Ni₂Ru₄VTi (space group Cmmm, orthorhombic) by WC => computed band gap Eg 0.0 eV